First-principles data

At the DFT-r2SCAN level, tetragonal In2CdGeAs4 in I-42m shows a volume per atom of 26.9 Å³ per atom. According to r²SCAN+rVV10, a neutral Te-site vacancy (V_Te) in tetragonal SnGa4Sb2Te in I-42m (in the tellurium-rich limit) has a formation energy of 3.47 eV. At the r²SCAN+rVV10 level, the (111) surface plane of cubic K2AgBiCl6 (potassium silver bismuth chloride) in Fm-3m (remark: perhaps lowered by a distortion) shows an E_surf of 0.21 J/m^2. At the DD-r²SCANH with spin-orbit coupling level, tetragonal ZnBeTe2 (zinc beryllium telluride) in P-4m2 shows a lowest direct band-to-band transition energy minus band gap in DD-r2SCANH of 0.30 eV. At the r²SCANh level, triclinic WMoO4 (tungsten molybdenum oxide) in P-1 shows a computed smallest direct band-gap energy Eg,dir of 0.81 eV, a density of 8.52 g/cm3 and a decomposition energy ΔEd (compound minus competing phases) of -35 meV atom⁻¹. According to DFT-r2SCAN, tetragonal YPd5Te (yttrium palladium telluride) in P4/mmm has a density of 9.69 g/cm3, a decomposition energy ΔEd (compound minus competing phases) of 13 meV atom⁻¹, an atomisation energy per atom of 4.48 eV per atom and an electronic density of states at the Fermi level N(EF) of 0.38 per eV per atom. According to DFT-r2SCAN, tetragonal LiRh2Si2 (lithium rhodium silicide) in P4/mbm has a modulus of rigidity of 76 GPa and an elastic modulus (E) of 200 GPa. At the DFT-r2SCAN level, tetragonal Sc-Ag-Zn compound Sc4AgZn3 in P4/mmm shows a volume per atom of 18.8 Å³ per atom. According to DFT-r2SCAN, an orthorhombic Ta-Fe compound Ta2Fe7(101) slab in Fmmm has an E_surf of 2.73 J/m^2. At the DFT-PBEsol level, the (02-21) surface of Ni2Ga2Ge in P-3m1 (no spin) shows a work function of 4.50 eV. According to r²SCAN+rVV10, tetragonal Ho-In compound Ho4In3 in I4/mmm has a modulus of rigidity of 30 GPa and an elastic modulus (E) of 77 GPa. At the DFT-HSE06 level, trigonal Ca24Ru5VO36 (calcium ruthenium vanadium oxide) in P-3 (remark: the magnetic order is undecided) shows a net spin moment of 0.05 Bohr magnetons per atom.